Computed values

When a Zr atom (in C9H24N3Zr; bonded to 3 N, and to 2 O of the surface) of the adsorbed product of the step O-H* + Zr(NEtMe)4 → O-Zr(NEtMe)3* + HNEtMe on hydroxylated (0001) surface of hexagonal La2O3 with 10.0 OH groups per nm² (at a coverage of 0.83/nm²) is calculated with r2SCAN+rVV10 (remark: one of several forms of this termination; the surface is metastable, as it has a lower form; the product may have lower forms), the min. Zr-N bond distance is 2.11 angstrom, the largest bond length d(Zr–N) is 2.18 angstrom, the d_min(Zr_ads–O_surf) is 1.94 angstrom, the longest Zr–O bond length to the surface is 2.22 angstrom and the height relative to the topmost heavy atom of the surface before adsorption is 1.5 angstrom.